DFT results

GaAs (F-43m), B on Ga's site at the perfect screw dislocation, Burgers vector 1/2⟨110⟩, line along ⟨110⟩, core structure: glide set, reconstructed with a double period, one defect per 16.0 Å of line | DFT (r2SCAN) | distance from B to its nearest atom (in the bulk, charge 0): 2.17 Å | Löwdin charge of B (in the bulk, charge 0): -0.37 e | relaxation volume (in the bulk, charge 0): -21.4 Å³
cubic SiC (carborundum) (F-43m, No. 216), B_i at the 90° C-core Shockley partial, Burgers vector 1/6⟨112⟩, line along ⟨110⟩, glide plane (111), core structure: glide set, with the double-period reconstruction, one defect per 12.3 Å of line | DFT (r2SCAN) | distance from B to its nearest atom (in the bulk, charge +3): 1.74 Å | Löwdin charge of B (in the bulk, charge +3): 0.20 e